Simulation summary

Calculations on the (110) surface of Fe2CoNi (P4/mmm) (4.1 Å film) with DFT-PBE yield a mean nearest-neighbour distance of 2.385 angstrom, a slab thickness between the outermost nuclei of 2.205 angstrom and a minimum interatomic distance of 2.378 angstrom.

Measurements on bulk HfSe2 (P-3m1) find a band gap of 1.1 eV. Calculations on a two-dimensional crystal of CdI2-type HfSe2 (layer count 1) with DFT-PBE yield a computed band gap of 0.62 eV.

With optB88-vdW, we obtain for the (100) surface plane of CrO4Ta (Cmmm, orthorhombic) (13.0 Å thick) a magnetization M of 0.48 Bohr magnetons per atom.

With optB88-vdW, we obtain for a two-dimensional crystal of HfS6TaZr (Cm, monoclinic) (layer count 1) a N(E) within ~0.2 eV of E_F of 0.319 states/eV per atom.

Calculations on Co4NbTi (F-43m, cubic) with DFT (LDA) yield a lattice constant a of 6.537 angstrom.

Calculations on the (11-20) surface of NaCuCl2 (P3m1) (6.1 Å film) with DFT-PBE yield a specific surface energy of 0.00 J/m^2.

Calculations on Sr2Pb2Bi2AsCl3 (Cm) with DFT-PBE yield a mean bond length at the As site for 6-fold coordination of 3.194 angstrom and a mean bond length at the Bi site for 6-fold coordination of 3.321 angstrom.

With DFT-HSE06, we obtain for the (001) surface plane of BiNaO2 (C2/c, monoclinic) (9.6 Å thick) a computed band gap of 2.92 eV.